Calculated properties

compound & symmetry & case & theory & remark & ionization potential (IP) [eV] & lab value \\
\hline
GaIn$_{2}$Se$_{3}$ & Cm & two-dimensional (2D) nanosheet, 2 layers thick & HSE06@PBE & doubtful & 5.84 & - \\
hexagonal cesium magnesium chloride & P6$_{3}$/mmc & (11$\bar{2}$0) surface plane, 7.4 Å thick & HSE06@PBE & - & 7.80 & - \\
Mg$_{5}$S$_{3}$Se$_{2}$ & R3m & (11$\bar{2}$0) surface plane, 8.2 Å thick & PBE+D3(BJ) & - & 6.23 & - \\
Ge$_{5}$Si & Imm2 & (010) surface plane, H-capped slab of thickness 18.1 Å & GGA-PBE & - & 4.37 & - \\
zinc-blende SiGe & F-43m & (110) surface, 9.9 Å film, hydrogen-capped & GGA-PBE & - & 4.55 & - \\
germanium & - & (111) surface plane, H-capped slab of thickness 6.6 Å & LDA & - & 4.19 & - \\
Ga$_{3}$P$_{2}$As & Imm2 & (010) surface plane, 11.7 Å thick & GGA-PBEsol & - & 5.10 & - \\
GaInNAs & R3m & (11$\bar{2}$0) surface plane, 3.8 Å thick & LDA & - & 5.57 & - \\
silicon & Ia$\bar{3}$ & (110) surface plane, H-capped slab of thickness 4.7 Å & WC & - & 5.05 & - \\
InGaPAs & P3m1 & (11-20) surface, 8.1 Å film & HSEsol & - & 5.65 & - \\
silica & - & (0001)-oriented film, around 7 angstroms thick, outermost oxygen swapped out for sulfur & HSE06@PBE & - & 7.96 & - \\
gallium(III) sulfide & R$\bar{3}$ & (11$\bar{2}$0) surface plane, 6.2 Å thick & RPBE+D3 & doubtful: the cells may differ in a second way, such as a distortion that only some of them made, so their differences needn't come from the stated change & 6.40 & - \\
bismuth antimonate & Cmmm & (010) surface plane, 14.9 Å thick & PBE+D4 & - & 6.11 & - \\
BiSbSeTe2 & P21/m & sheet, 1 layer & PBE+D3(BJ) & - & 5.11 & - \\
Al$_{3}$Ga$_{2}$InSb$_{6}$ & C2 & (100) surface plane, 20.0 Å thick & GGA-PBE & - & 4.66 & - \\
SnBeAs$_{2}$ & R3m & (11$\bar{2}$0) surface plane, 4.0 Å thick & SCAN & - & 5.38 & - \\
BaPbS2 & R-3m & (11-20) surface, 8.7 Å film & rVV10 & - & 4.09 & - \\
monoclinic lithium zirconate & - & (010) surface plane, 13.6 Å thick & BLYP & - & 5.03 & - \\
SbAsP$_{2}$ & P1 & two-dimensional (2D) nanosheet, 2 layers thick & PBE+D3 & doubtful & 3.78 & - \\
wurtzite zinc selenide & P6$_{3}$mc & (10$\bar{1}$0) surface plane, 3.5 Å thick & r²SCAN & - & 5.96 & ZnSe (phase not stated): ionisation energy 6.82 eV (photothreshold) \\
Ga2TeSe & P63mc & sheet, 2 layers & SCAN & doubtful & 5.71 & - \\
gallium arsenide & - & (110) surface plane, 8.0 Å thick & r²SCAN & - & 5.21 & ionisation energy 5.56 eV ((110) face) \\
SrBaO$_{2}$ & P4/mmm & (110) surface plane, 8.2 Å thick & GGA-PBE & - & 3.05 & - \\
AlBN2 & P3m1 & (11-20) surface, 4.3 Å film & HSE06@PBE & - & 5.84 & - \\